{"compound": "Ru(0001)-(2×2)-O (0.25 ML, hcp sites)", "system": "reaction [C6H6N]* + MoO2Cl2 → Cl* + [C6H6N]MoO2Cl* at a full inhibitor layer of aniline (bound by aniline → C6H6N* + ½ H2; 4.0 per nm²), A = 1.76 nm² per cell", "method": "rev-vdW-DF2//r2SCAN+rVV10", "remark": "not checked against measurements; from a constrained structure, not a true saddle", "energy of the transition state with respect to the separated reactants [eV]": 0.88, "transition-state energy relative to the adsorbed state [eV]": 1.45}
{"compound": "amorphous HfO2 surface with an OH density of 6.7 nm⁻²", "system": "reaction O-H* + Hf(NMe2)4 → O-Hf(NMe2)3* + HNMe2 (Hf(NMe2)4 = tetrakis(dimethylamido)hafnium) at a full inhibitor layer of hexanethiol (bound by HexSH + OH* → C6H13S* + H2O; 4.2 per nm²), less one molecule per cell,, A = 1.19 nm² per cell", "method": "HSE06-D3(BJ)//r2SCAN+rVV10", "remark": "not checked against measurements; one patch of a glass that a learned potential made; the top may be a constrained point on the way into the layer", "energy of the transition state with respect to the separated reactants [eV]": 0.62, "ΔETS = ETS(with inhibitor) − ETS(without inhibitor), best site on each surface [eV]": 2.67}
{"compound": "clean W(110)", "system": "reaction WF6 → WF5* + F* at a full inhibitor layer of acetic acid (bound by AcOH → C2H3O2* + ½ H2; 7.4 per nm²), less one molecule per cell,, A = 1.48 nm² per cell", "method": "optB88-vdW//r2SCAN+rVV10", "remark": "not checked against measurements; from a constrained structure, not a true saddle; the inhibitors move aside, over an unknown barrier", "energy of the transition state with respect to the separated reactants [eV]": 1.19, "ΔETS = ETS(with inhibitor) − ETS(without inhibitor), best site on each surface [eV]": 2.84}
{"compound": "dried a-SiO2 with strained, exposed Si sites and 1.4 free OH/nm²", "system": "reaction [C6H5N]H* + Ru(EtCp)2 → [C6H5N]Ru(EtCp)* + EtCpH (Ru(EtCp)2 = bis(ethylcyclopentadienyl)ruthenium) at a full inhibitor layer of aniline (bound by aniline → C6H6N* + H*; 1.4 per nm²), less one molecule per cell,, A = 1.45 nm² per cell", "method": "rev-vdW-DF2//r2SCAN+rVV10", "remark": "not checked against measurements; one patch of a glass that a learned potential made; the slab has a lower form", "energy of the transition state with respect to the separated reactants [eV]": 1.82, "reaction energy with the products still adsorbed, referenced to the separated reactants [eV]": 0.77, "ΔE, separated reactants → separated products [eV]": 1.97}